DFT results

Crystal  Symmetry  Case  Method  Smallest-magnitude principal value of the ¹³C hyperfine tensor [MHz]  Intermediate-magnitude principal value of the ¹³C hyperfine tensor [MHz]  Principal ¹³C hyperfine coupling constant of largest magnitude [MHz]  Core spin-polarisation contribution to the ¹³C Fermi contact term [MHz]
4H-silicon carbide  -  Mo interstitial, 4H polytype, charge +1, spin 1/2, about C3v symmetry, nucleus: C with 4 Si at 1.88 Å, 5.08 Å from the atom with the most spin, mean of 3 alike  HSE06  4.00  4.05  5.85  -0.47
carbon  Fd-3m, #227  substitutional W dopant, charge 0, spin 1, about Td symmetry, nucleus: C with 4 C at 1.53 to 1.55 Å, 4.38 Å from the atom with the most spin, mean of 12 alike  HSE06  0.70  0.72  1.38  0.02